With DFT-HSE06, we obtain for H_i[0] in trigonal AgBa3Sb2O9 [#164] (45-atom supercell, referenced to the pure elements) (remark: doubtful: it includes the strain energy of another functional's geometry) a formation energy of -1.77 eV. Calculations on monoclinic Hg6CdTe7 [#8] with DFT-r2SCAN yield a calculated gap between filled and empty levels of 0.000 eV.